First-principles data

Q: What does harmonic transition-state theory on rev-vdW-DF2 give for CH₃CH₂OH* → CH₃CHOH* + H* on Mo(110) precovered with 3.6 PF₃/nm² (1.12 nm² cell) (remark: this method missed its lab check on clean surfaces' barriers; any barrier to entering the layer is left out)?
A: The log10 of the reaction probability per collision from the gas (300 °C, if the layer doesn't block it) is -0.1.

Task: estimate the harmonic transition-state theory on r²SCAN+rVV10//rev-vdW-DF2 result for the reaction CH3CH2OH* → CH2CH2OH* + H* on Rh(111) precovered with 1.9 (EtCp) per nm² (1.57 nm² cell) (remark: the same calculation in rev-vdW-DF2 missed its lab check on clean surfaces' barriers; any barrier to entering the layer is left out; the slab's lower magnetic state isn't used).
Answer: log10 of the reaction probability per collision from the gas (300 °C, if the layer doesn't block it) -3.8

Q: What does harmonic transition-state theory on RPBE//rev-vdW-DF2 give for CH₃CH(CH₃)OH* → CH₃CH(CH₃)O* + H* on Ru(0001) precovered with 4.9 C₂H₅/nm² (1.02 nm² cell) (remark: the layer has a lower arrangement that the search missed; the search may have missed a lower arrangement of the layer; any barrier to entering the layer is left out; may be too fast, as any rise to the separated fragments isn't counted)?
A: The log10 of the reaction probability per collision from the gas (300 °C, if the layer doesn't block it) is -16.6.